PBEsol on HSE06 geometries predicts that Tc replacing Al in wurtzite aluminium nitride (P6₃mc, no. 186) (charge +2, spin 1, about C3v symmetry, nucleus: N with 4 Al at 1.87 to 1.90 Å, 3.7 Å from the atom with the most spin, mean of 6 alike) has a ¹⁴N Fermi contact hyperfine constant of 0.51 MHz, a nitrogen-14 anisotropic hyperfine parameter (A∥ − a)/2 of 0.16 MHz, a ¹⁴N NQCC of 0.05 MHz and a net unpaired spin inside the atomic Voronoi polyhedron of 0.006 electrons.